| Crystal | Space group | Case | Functional | Computed electronic band gap [eV] | lab value |
|---|---|---|---|---|---|
| fergusonite LuNbO4 | - | cell parameters taken from DyNbO4 | SCAN+rVV10 | 3.97 | - |
| FePd3B4 | Pmm2, no. 25 | 120-degree spiral spin configuration | DFT-PBEsol | 0.00 | - |
| HfO2 | P4_2/mnm, no. 136 | cell parameters taken from TaO2 | DFT-r2SCAN | 3.75 | unstrained HfO2 (phase not stated): band gap = 5.6 eV |
| ordered ZnS0.75Se0.25 | Amm2, no. 38 | - | DFT-HSE06 | 0.84 | - |
| CdGa4As4Se | Cm, no. 8 | - | DFT-HSE06 | 1.13 | - |
| Co2Te | Cmcm, no. 63 | - | PBEsol+DMFT | 0.00 | - |
| In5As3S3 | Pmm2, no. 25 | +3.6% (010) biaxial strain, out-of-plane dimension fixed | DFT-HSE06 | 0.92 | - |
| La2Ru2GaSi | P4mm | - | HSE12s+SOC | 0.00 | - |